{"compound": "Cu1 O40 Ti16 V7", "space_group": "P-1, no. 2", "method": "r2SCAN+U", "remark": "the magnetic order is undecided", "magnetic moment per atom [Bohr magnetons per atom]": 0.00}
{"compound": "Ga1 Ge1 Ni4 Si2", "space_group": "Pm, no. 6", "method": "r2SCAN+rVV10", "magnetic moment per atom [Bohr magnetons per atom]": 0.00}
{"compound": "N4 Sc4 Ta1", "space_group": "P3m1, no. 156", "method": "DFT (r2SCAN)", "remark": "the magnetic order is undecided", "magnetic moment per atom [Bohr magnetons per atom]": 0.10}
{"compound": "Co1 Mn1 Ti1", "space_group": "Cmcm, no. 63", "method": "DFT (r2SCAN)", "magnetic moment per atom [Bohr magnetons per atom]": 1.06}